DFT results

Measurements on CoAl (Pm-3m) find a bulk modulus of 162 GPa (CsCl type).
Task: estimate the DFT (PBEsol) result for B2 CoAl (No. 221).
Answer: bulk modulus K 196 GPa